Calculated properties

S5Te3W4 (Pm) (at 4 GPa) was studied in DFT (LDA), where its theoretical band gap equals 0.3 eV.

Within GW (G₀W₀@PBEsol), BO4V (I-4) (at 6 GPa) is found to have a theoretical smallest direct gap of 5.214 eV.